## Mg6CoFe16CrO31N (P1)
DFT-r2SCAN results
volumetric mass density: 4.64 g/cm³
energy above the convex hull of competing phases: 60 meV atom⁻¹
cohesive energy: 5.21 eV/atom

## As1 Ge1 Sb1 Se5 (C2)
r2SCAN+rVV10 results
volume per atom: 27.2 Å³ per atom

## H1 Li3 Mo1 O5 (P-1)
DFT-r2SCAN results
volume per atom: 9.1 Å³ per atom

## Au4MoO4 (gold molybdenum oxide) (Pca2_1)
DFT-r2SCAN results
E_f: -0.91 eV/atom

## Cu1 O6 Sc2 Te1 (Pc)
r2SCAN+rVV10 results
remark: the magnetic order is undecided
maximum local moment m_max: 0.65 Bohr magnetons
volume magnetization μ0M: 0.00 T
energy of the lowest non-ferromagnetic order relative to the ferromagnetic state: -2 meV per magnetic atom

## Ti2VAl (P4/mmm)
DFT-r2SCAN results
volumetric mass density: 4.49 g/cm³
cohesive energy: 4.67 eV/atom
total density of states (TDOS) at EF: 0.548 per eV per atom

## Ti5Cr2C7 (titanium chromium carbide) (P-1), (12-1) facet
DFT-r2SCAN results
surface energy per unit area: 1.55 J/m2

## CaAl3P3 (calcium aluminum phosphide) (P6_3mc)
DFT-r2SCAN results
magnetic moment per atom: 0.00 μB/atom

## LaCuZrN2 (lanthanum copper zirconium nitride) (P-1)
DFT-r2SCAN results
E_f: -1.34 eV/atom

## O2 Si1 Zn1 (R-3m)
DFT-r2SCAN results
volumetric mass density: 4.17 g/cm³
energy above the convex hull of competing phases: 297 meV atom⁻¹
cohesive energy: 4.92 eV/atom
total density of states (TDOS) at EF: 0.06 per eV per atom

## As3 B24 P1 (R3m)
DFT-HSE06 results
calculated electronic band gap: 3.35 eV

## BaReO3 (barium rhenium oxide) (P6_3/mmc)
DFT-HSE06 results
calculated minimum vertical gap between the valence and conduction bands: 2.49 eV
volumetric mass density: 9.18 g/cm³
energy above the convex hull of competing phases: 32 meV atom⁻¹

## LiBaCuGeSe4 (I-4)
r2SCAN+rVV10 results
shear modulus: 19 GPa
elastic modulus: 49 GPa

## Ca6MnBi3N2 (I4/mmm)
r2SCAN+rVV10 results
volume per atom: 24.1 Å³ per atom

## ScAl3O6 (P-3m1)
DFT-r2SCAN results
volumetric mass density: 3.79 g/cm³
energy above the convex hull of competing phases: 313 meV atom⁻¹
cohesive energy: 6.32 eV/atom

## Mo3Mn (Fm-3m), (210) surface
DFT-r2SCAN results
electron work function: 4.09 eV